[optB88-vdW//rev-vdW-DF2] CHCHC on Mo(321) (remark: the same calculation in rev-vdW-DF2 missed its lab check): formation energy (against CH4(g) and H2(g)) = 1.94 eV
[r²SCAN+rVV10] perovskite-phase LaAlO3, (001) layer biaxially strained by -2%, I4/mcm space group, pseudocubic a axis no longer than b (remark: this method missed its lab check; r2SCAN+rVV10 missed a lab check of how strain shifts anatase's soft mode): soft-mode frequency along a = 196 cm-1, soft-mode frequency along b = 196 cm-1, soft-mode frequency along c = 189 cm-1, soft-mode share of the ionic permittivity along a = 0.76, soft-mode share of the ionic permittivity along b = 0.76, soft-mode share of the ionic permittivity along c = 0.78
[r²SCAN+rVV10] α-cristobalite SiO2(101) with 4.9 single silanols per nm², Cl atom (in Cl3HOTa; bonded to Ta; Cl-Ta 2.26 Å) of the adsorbed product of the step O-TaCl4* + H2O → O-TaCl3(OH)* + HCl (earlier: TaCl5 binds at O-H and loses Cl as HCl), coverage 0.61 per nm² (remark: the product may have lower forms): height above the adsorbate-free surface's top heavy atom = 2.7 Å
[LAK on r²SCAN geometries] amorphous In-Zn oxide (In:Zn = 1:3), O atom (bonded to 1 In and 4 Zn; 2.95 Å from the defect) at an O vacancy holding one H (charge +1; as H on metal; the missing O was bonded to 1 In and 3 Zn; nearest metals Zn at 2.0 Å, Zn at 2.0 Å, In at 2.4 Å, Zn at 2.4 Å and Zn at 3.2 Å) (remark: such values missed their lab check; a learned potential made the glass): quadrupole coupling C_Q of ¹⁷O = 1.55 MHz
[DD-PBE0 on HSE06 geometries] β-Ga2O3 (space group C2/m, monoclinic), complex formed by a carbon-for-oxygen substitution and interstitial hydrogen, charge 0, spin 1/2, on the O site with 3 Ga at a mean 1.91 Å, about Cs symmetry, nucleus: C with 1 H at 1.08 Å and 3 Ga at 1.91 to 2.09 Å, part of the defect and with the most spin (remark: this charge is never the stable one): isotropic ¹³C hyperfine coupling a = 39.4 MHz, axial ¹³C hyperfine coupling b (A∥ = a + 2b) = 61.0 MHz, net spin on the atom (in its Voronoi cell) = 0.622 electrons
[HSE06] polar orthorhombic HfO2 (space group Pca21, orthorhombic), complex formed by a fluorine-for-oxygen substitution and a silicon-for-hafnium substitution, lowest-energy structure taken separately for each charge (remark: not checked against measurements): relaxation volume (charge +1, Fermi level at the valence band top) = 4.8 Å³, relaxation volume (charge +1, Fermi level at the conduction band bottom) = 6.2 Å³, slope of the formation energy with tensile biaxial strain in the (001) plane (charge +1, Fermi level at the valence band top) = -91 meV/%, slope of the formation energy with tensile strain under uniaxial stress along [100] (charge +1, Fermi level at the valence band top) = -77 meV/%
[r²SCAN ΔSCF on r²SCAN+rVV10 geometries] dimer-reconstructed Si0.5Ge0.5(100) bearing OH on Si and H on Ge in all dimers, in an alternating left-right pattern along the row, Si atom (in C3H9Si; bonded to 3 C, and to O of the surface) of the adsorbed product of the step O-H* + SiMe3(NMe2) → O-SiMe3* + HNMe2, surface coverage 0.82 nm⁻² (remark: not checked against measurements; one random arrangement of the alloy; the product may have lower forms): core-level Si 2p3/2 binding-energy shift (relative to Si bonded to N and 3 C in gaseous SiMe3(NMe2)) = -0.34 eV, initial-state part of the Si 2p3/2 shift (relative to Si bonded to N and 3 C in gaseous SiMe3(NMe2)) = 0.90 eV, final-state (screening) part of the Si 2p3/2 shift (relative to Si bonded to N and 3 C in gaseous SiMe3(NMe2)) = -1.24 eV
[a mean-field microkinetic model on RPBE//rev-vdW-DF2 (worse than guessing on published processes)] thermal ALD of RuSi on Ru/Si-terminated CsCl-type RuSi(110) from Ru(chd)(CO)3, then SiHCl3, then H2, doses: 10 Pa for 2 s then 100 Pa for 10 s then 100 Pa for 10 s, with 5 s purges, chd: 1,3-cyclohexadiene (remark: this model missed its lab check; growth from the precursor alone may be false; the model has no sink for the precursor's carbon, so any that stays limits growth; some by-products' volatility is assumed; no growth of RuSi; that may be false, as this functional puts deposition too far uphill; not yet steady): net Ru growth per cycle (400 °C) = 0.00 atoms/nm², net Si growth per cycle (400 °C) = -0.10 atoms/nm²
[PBEsol on HSE06 geometries] 4H-SiC (space group P63mc), Cl on C's site next to interstitial H, 4H polytype, charge +1, spin 1/2, on the quasi-cubic site of C, about C1 symmetry, nucleus: Si with 4 C at 1.89 to 1.90 Å and 1 Si at 2.61 Å, 2.61 Å from the atom with the most spin: net spin on the atom (in its Voronoi cell) = 0.061 electrons
[ωB97X-D3(BJ)] reactant complex of the gas-phase ligand exchange MoCp(CO)2(NO) + AlH3 → MoH(CO)2(NO) + AlH2Cp, singlet state: Mo-C distance (bond that the reaction breaks) = 2.33 Å, Mo-C Mayer bond order (bond that the reaction breaks) = 1.92, Al-H distance (bond that the reaction breaks) = 1.61 Å, Al-H Mayer bond order (bond that the reaction breaks) = 0.94, Mo-H distance (bond that the reaction forms) = 3.88 Å, Mo-H Mayer bond order (bond that the reaction forms) = 0.02
[r2SCAN] α-phase In2Se3 monolayer, at +4% biaxial strain, in a form with sixfold metals and the middle anion moved along a lattice vector, on the polar form's lattice (remark: not checked against measurements): energy relative to the polar form = 130.88 meV per 5-atom cell
[r²SCAN ΔSCF on r²SCAN+rVV10 geometries] AlN(0001) with three NH2 and one NH3 per four outermost Al atoms, one on each, surface Al atom (bonded to 4 N; 1.8 Å below the surface's top heavy atom; one of 12 alike) (remark: its lab check passed, but had no case like this; the slab has an unscreened polarization field): final-state (screening) part of the Al 2p3/2 shift (relative to the substrate's own line) = 0.18 eV
[HSE06 ΔSCF on r²SCAN geometries] amorphous indium-gallium oxide (2:1 In:Ga), In atom (neighbours O at 2.11, 2.17, 2.23, 2.26, 2.38 and 2.61 Å; H at 1.86 Å; nearest metal Ga at 3.00 Å; 1.86 Å from the defect) at an O vacancy holding one H (charge -1; as H on metal; the missing O was bonded to 2 In and 1 Ga; nearest metals In at 1.4 Å, In at 1.9 Å, Ga at 2.2 Å, In at 3.4 Å and In at 3.4 Å) (remark: not checked against measurements; a learned potential made the glass; metals trap two of the electrons, and in HSE06 such forms are almost never as stable as charge +1; without the cell's charged background, about 0.2 eV higher per unit of positive charge): core-level In 3d binding-energy shift (relative to its element's mean in the defect-free film) = -0.46 eV
[PBEsol + Boltzmann transport with a constant mean free path] NaAuIn2 intermetallic (space group Cmcm, orthorhombic), r2SCAN-relaxed structure, a < c < b (remark: the same calculation in r2SCAN missed its lab check; the mean Hall coefficient's sign depends on the scattering that is assumed): apparent carrier density from the size of the mean Hall coefficient at 295 K = 9.44 ×10²² cm⁻³, Hall mobility at 295 K per nm of mean free path = 0.389 cm²/(V s)
[transition-state theory on rev-vdW-DF2//r²SCAN+rVV10 (no better than guessing on published processes)] bare ruthenium(0001) versus amorphous SiO2, OH coverage 4.1 nm⁻², initial uptake of RuO4 after the inhibitor 3-hexyne (100 Pa; a layer with a one-molecule gap in each cell wherever it stays), at 10 Pa precursor (remark: this method missed its lab check on sticking probabilities; first steps on ideal surfaces, not a film's selectivity; one patch of a glass that a learned potential made; the limits are for a further step that takes 1 s or no time; the slab has a lower form; this approach missed its lab check on selectivity; uptake on Ru(0001) may be too high): lower limit of log10 of the uptake rate on Ru(0001) over that on SiO2 (150 °C) = 12.2, lower limit of log10 of the uptake rate on Ru(0001) over that on SiO2 (250 °C) = 10.7, lower limit of log10 of the uptake rate on Ru(0001) over that on SiO2 (350 °C) = 9.6, upper limit of log10 of the uptake rate on Ru(0001) over that on SiO2 (150 °C) = 24.7, upper limit of log10 of the uptake rate on Ru(0001) over that on SiO2 (250 °C) = 23.1, upper limit of log10 of the uptake rate on Ru(0001) over that on SiO2 (350 °C) = 21.9
[transition-state theory on ωB97M-V//r²SCAN+rVV10] non-crystalline Al2O3 with 7.2 surface OH groups per square nanometer, reaction Mo(CO)6 → Mo(CO)5* + CO at a full inhibitor layer of methanethiol (bound by MeSH + OH* → CH3S* + H2O; 4.5 per nm²), in-plane cell area 1.11 nm², pressure of the gas 10 Pa (remark: not checked against measurements; from a constrained structure, not a true saddle; one patch of a glass that a learned potential made; the slab has a lower form; with estimated vibrations): log10 of the rate constant of the reaction from the adsorbed state in s⁻¹ (250 °C) = -14.9
[rev-vdW-DF2] substitutional Pt on one Si site 3.0 Å below the Si-terminated NiSi2(111) surface (remark: this method missed its lab check on pure metals): substitution energy (Pt taken from solid Pt, Si returned to solid Si) = -0.42 eV, segregation energy (from the like site 4.6 Å deep, negative if this site is favored) = 0.23 eV
[ωB97M-V//ωB97X-D3(BJ)] gas-phase ion-pair formation e⁻ + CH2C≡CH → CH2C⁺ + CH⁻ + e⁻, parent molecule: propargyl radical (remark: not checked against measurements): thermochemical threshold energy at 0 K = 16.60 eV
[RPBE//rev-vdW-DF2] reaction Al(N(CH3)2)(iPr-amd)* → Al(N(CH3)2)* + iPr-amd* on Al-terminated θ-CuAl2(001), iPr-amd: N,N'-diisopropylacetamidinate (remark: the surface itself rearranges; only an estimate, as no saddle converged): activation barrier from the adsorbed reactant = 1.63 eV
[PBEsol ΔSCF on HSE06 geometries] amorphous SiO2 on rutile SnO2(101), O atom (bonded to 3 Sn at 1.98 to 2.05 Å; 0.9 Å into the rutile SnO2 from the interface) in a stack (remark: atoms' shifts narrowly missed their lab check; one small model of the interface): core-level O 1s binding-energy shift (relative to the mean line inside the rutile SnO2) = -0.06 eV, initial-state part of the O 1s shift (relative to the mean line inside the rutile SnO2) = -0.26 eV, final-state (screening) part of the O 1s shift (relative to the mean line inside the rutile SnO2) = 0.20 eV
[rev-vdW-DF2] HCOOH(ad) → COOH(ad) + H(ad) on EtCp/Ru(0001) (EtCp precoverage 1.3 × 10¹⁴ cm⁻²), A = 1.59 nm² (remark: this method missed its lab check on clean surfaces' barriers; the clean surface's cell may differ in width): energy of the transition state less that on the clean surface, both relative to the gas = 0.01 eV
[RPBE//r²SCAN+rVV10] clean (111) surface of copper, inhibitor layer of acetylacetone (enol) (bound by Hacac → C5H7O2* + ½ H2), supercell area of 1.48 nm² (remark: r2SCAN+rVV10 missed its lab check on layers' densities and losses): reaction energy per added molecule (from 0 to 0.7 per nm²) = 1.12 eV, reaction energy per added molecule (from 0.7 to 1.3 per nm²) = 1.13 eV, reaction energy per added molecule (from 1.3 to 2 per nm²) = 1.14 eV, reaction energy per added molecule (from 2 to 2.7 per nm²) = 1.48 eV, reaction energy per added molecule (from 2.7 to 3.4 per nm²) = 2.69 eV
[ωB97X-D3(BJ)] the transition state of the gas-phase reaction MoO2Br2 + SiF(OH)(OSiH3)2 → MoO(OSiF(OSiH3)2)(OH)Br2, singlet path; second reactant: a molecular model of a silanol beside a fluoride; surface modeled: silica: H-O distance (breaking bond) = 1.26 Å, H-O Mayer bond order (breaking bond) = 0.36, Mo-O distance (forming bond) = 2.12 Å, Mo-O Mayer bond order (forming bond) = 0.53, H-O distance (forming bond) = 1.17 Å, H-O Mayer bond order (forming bond) = 0.52
[scalar-relativistic r²SCAN] an isolated pair of neutral H and As atoms, lowest electronic state found, relative to the separate atoms (remark: not checked against measurements): interaction energy (0.6 Å apart) = 45.67 eV, interaction energy (0.7 Å apart) = 26.75 eV, interaction energy (0.8 Å apart) = 15.00 eV, interaction energy (0.9 Å apart) = 7.638 eV, interaction energy (1 Å apart) = 3.062 eV, interaction energy (1.1 Å apart) = 0.259 eV